Computed values

Compound, Symmetry, Case, Functional, Remark, Result, experimental value
rock-salt PbTe, Fm-3m, "(001) surface, 6.4 Å film", WC, -, ionization energy 4.5 eV, PbTe (Fm-3m): ionisation energy = 5 eV (sum of gap and electron affinity)
monoclinic ordered Sc0.6Ga0.4N, C2/m, -, DFT-PBEsol, -, transverse speed of sound in a polycrystal 4.916 km/s; elastic Debye temperature 740.4 K, -
monoclinic ordered FeS0.5Te0.5, P21/m, "nanosheet, 1L nanosheet", WC, doubtful, density of states within about 0.2 eV of the Fermi level 0.633 states/eV per atom; spin polarisation near the Fermi level 34.37 %; largest spin moment on one atom 2.101 μB, -
trigonal WSSe, P-3m1, "nanosheet, 2-layer-thick film", PBE+D3(BJ), -, electron affinity 3.4 eV, -
tetragonal BaAl4(100) surface, I4/mmm, 9.1 Å thin film, DFT-PBEsol, -, density of states within about 0.2 eV of the Fermi level 0.494 states/eV per atom, -
wurtzite Si0.5Ge0.5, P63mc, -, DFT-r2SCAN, doubtful: it includes the strain energy of another functional's geometry, formation energy 0.0 eV/atom, -
CuPt-ordered AlGaAs2, R3m, "(11-20) surface, 10.2 Å film", HSE06@PBE, -, electron affinity 4.1 eV, -
monoclinic CoNiGeSi(100) surface, P21, 13.7 Å thin film, DFT (LDA), -, calculated band gap 0.0 eV, -
trigonal TaNbN(11-20) surface, P3m1, 6.2 Å thin film, BLYP, -, density of states within about 0.2 eV of the Fermi level 0.727 states/eV per atom, -
monoclinic HfSSe, C2/m, "nanosheet, 3-layer-thick film", optB88-vdW, -, hole mass (harmonic mean over directions) 0.209 m_e, -
monoclinic ordered Sn0.25Si0.75(100) surface, P2/m, "hydrogen-terminated film, 17.1 Å thick", DFT-r2SCAN, -, distance between the film's outermost nuclei other than H 16.22 Å; shortest distance between two atoms other than H 2.319 Å, -
4H hexagonal Ag(0001) surface, -, 11.8 Å thin film, LDA (VWN), -, density of states within about 0.2 eV of the Fermi level 0.286 states/eV per atom, -
tetragonal In2GaSb3(100) surface, I-4m2, 6.9 Å thin film, DFT-PBE, -, surface energy 0.4 J/m2, -
MgZnO2, P3m1, "(11-20) surface, 9.9 Å film", DFT-HSE06, -, ionization energy 6.9 eV, -
rhombohedral BiScSe2Te, R3m, "nanosheet, 1L nanosheet", optB88-vdW, doubtful, electron affinity 5.1 eV, -
monoclinic Te2Se(100) surface, C2, 7.2 Å thin film, LDA+SOC, -, ionization energy 4.9 eV, -
B20 MnSi(001) surface, P213, 4.5 Å thin film, DFT (LDA), -, density of states within about 0.2 eV of the Fermi level 0.637 states/eV per atom; spin polarisation near the Fermi level -20.86 %; largest spin moment on one atom 3.212 μB, -
Pt3Zn3Al2, Pm, "Sn substituting for Al (12-fold site), 1 in 8", DFT-r2SCAN, -, lattice constant a 5.351 Å; lattice constant b 4.131 Å; lattice constant c 5.356 Å; mean distance from the doped site to its 12 nearest neighbours 2.848 Å; change in volume per atom 2.125 %, -
rhombohedral ordered ScIn0.5Ga0.5O3, R3, "point defect V_{Sc}^{0} (site 1 of 2), supercell of 40 atoms", DFT (LDA), -, net spin moment of the cell 3 μB; largest spin moment on one atom 0.458 μB, -
monoclinic In3Ga2AlAs6, Cm, "point defect V_{Ga}^{0} (site 2 of 2), 36 atoms per supercell, pure elements as reference", DFT-PBE, -, formation energy 3.2 eV, -
rhombohedral ordered Sn0.5Ge0.5S0.5Te0.5(11-20) surface, R3m, 4.1 Å thin film, PET-OMAD-S (machine-learned potential), -, surface energy 0.2 J/m2, -
rhombohedral ordered BePbAs0.5P1.5, R3m, -, DFT-r2SCAN, -, volume 22 Å³/atom, -
rhombohedral GeBi2Te4, R3m, "nanosheet, 2-layer-thick film", DFT-HSE06, "doubtful: the step to a band edge, which was taken from another method's bands, may not hold here", work function 4.4 eV, -
monoclinic ordered Mg0.25Cd0.25Zn0.5Se0.25Te0.75, Pm, -, DFT-PBE, -, density 4.938 g/cm³; mean distance to the nearest neighbour 2.642 Å; lattice constant a 6.288 Å; lattice constant b 4.407 Å; lattice constant c 8.851 Å; β of the conventional cell 90.08 °, -